Simulation summary

crystal; space group; system; functional; remark; result
ZrTiV2Si8; P1; neutral Si vacancy (next to 6 Si, 2 Ti, 2 V and 2 Zr), 36-atom cell; r²SCAN+rVV10; -; DOS near E_F (about ±0.4 eV) 0.396 states/eV per atom
Au3Ag2In3; P63/mcm; Ni substituting for Ag, 1 in 8; r²SCAN; -; DOS near E_F (about ±0.4 eV) 0.294 states/eV per atom
NbTiSc2Ge2; P-4m2, no. 115; -; GGA-PBEsol; -; DOS near E_F (about ±0.4 eV) 0.777 states/eV per atom
AlTlRh4Sc2; P4/mmm, no. 123; -; BEEF-vdW; -; DOS near E_F (about ±0.4 eV) 0.331 states/eV per atom
Al8Cu2IrRu; C222, no. 21; -; HSE; -; DOS near E_F (about ±0.4 eV) 0.314 states/eV per atom
SrPd3CuB; P6/mmm; Fe substituting for Pd, 1 in 18; GGA-PBEsol; -; "DOS near E_F (about ±0.4 eV) 0.332 states/eV per atom; spin polarisation near the Fermi level -17.28 %; net μ_spin per cell 1.341 Bohr magnetons; max. atomic spin moment m_s 1.675 Bohr magnetons"
SrMg4In8; C2/m; -; TASK; -; DOS near E_F (about ±0.4 eV) 0.346 states/eV per atom
Pd3NiTi4Hf4; Pm, no. 6; -; TASK; -; DOS near E_F (about ±0.4 eV) 0.803 states/eV per atom
Zr3HfC4; R-3m, no. 166; N replacing C (next to 6 Zr), 1/16 substitution; r²SCAN; -; DOS near E_F (about ±0.4 eV) 0.136 states/eV per atom
AgPdPt2Sc4; R-3m, no. 166; -; BEEF-vdW; -; DOS near E_F (about ±0.4 eV) 0.760 states/eV per atom
Sn2V4Nb3; P-3m1, no. 164; neutral Sn antisite on the Nb site (next to 6 Sn and 8 V), simulation box of 36 atoms; HSE; doubtful: a missing or small moment may come from starting with too little spin, or none; DOS near E_F (about ±0.4 eV) 0.663 states/eV per atom
Sr2AuGa4Ge3; P-4m2; Hg substituting for Au, 1 in 4; PBEsol+D3(BJ); -; DOS near E_F (about ±0.4 eV) 0.312 states/eV per atom